crystal  system  method  remark  result
amorphous multicomponent oxide with In, Ga and Zn cations in a mole ratio of 3:2:1  O atom (neighbours Ga at 1.85 Å (which has 4 O), Zn at 1.96 Å (4 O), In at 2.07 Å (4 O); 3.66 Å from the defect) at an O vacancy holding one H (charge 0; as H on metal; the missing O was bonded to 3 In; nearest metals In at 2.0 Å, In at 2.3 Å, In at 2.5 Å, In at 3.0 Å and In at 3.5 Å)  LAK on r²SCAN geometries  not checked against measurements; a learned potential made the glass; it may ionize in a larger cell; this form is never the stable one in HSE06  ¹⁷O Fermi contact term -69.2 MHz; ¹⁷O hyperfine principal value (smallest in magnitude) -56.7 MHz; ¹⁷O hyperfine principal value (intermediate in magnitude) -57.3 MHz; ¹⁷O HFC tensor principal value of greatest magnitude -93.5 MHz
the gas-phase reaction Mo(Me-amd)3 + H2 → MoH(Me-amd)2 + HMe-amd  Me-amd: N,N'-dimethylacetamidinato  transition-state theory on ωB97M(2)//PBE0-D3(BJ)  not checked against measurements; oxidative addition wasn't searched  log10 of the pseudo-first-order rate constant in s⁻¹ at 100 Pa of co-reactant and 200 °C -14.4; log10 of the pseudo-first-order rate constant in s⁻¹ at 100 Pa of co-reactant and 300 °C -11.3; log10 of the pseudo-first-order rate constant in s⁻¹ at 100 Pa of co-reactant and 400 °C -9.2
Ru(CH₂CHCHCH₂) adsorbed on the Ru(0001) surface precovered with 11.8 × 10^14 O atoms/cm²  cell cross-section 1.02 nm^2  optB88-vdW//rev-vdW-DF2  the same calculation in rev-vdW-DF2 missed its lab check on clean surfaces  formation energy referenced to solid Ru and gas-phase CH₄ and H₂ 4.46 eV; change in adsorption energy relative to the clean surface (positive = weaker binding) 0.63 eV
pseudomorphic Os on V(100)  -  rev-vdW-DF2  the same calculation in r2SCAN+rVV10 missed its lab check on wetting  energy per atom to add ML 1, referenced to strain-free bulk metal (negative if wetting) -0.37 eV; energy change per atom on transferring metal from its unstrained bulk to monolayer 2 1.10 eV; energy change per atom on transferring metal from its unstrained bulk to monolayer 3 0.36 eV; change in surface energy on adding the first monolayer, relative to the bulk metal -0.66 J m⁻²; first-layer binding energy per atom with respect to isolated gas-phase atoms (positive if bound) 9.08 eV; subsurface burial energy of the first monolayer, per atom (negative if burial is favored) -0.31 eV